When MgN2Zr [R-3m] is calculated with rVV10 (remark: doubtful: it includes the strain energy of another functional's geometry), the ΔE_f is -1.5 eV/atom.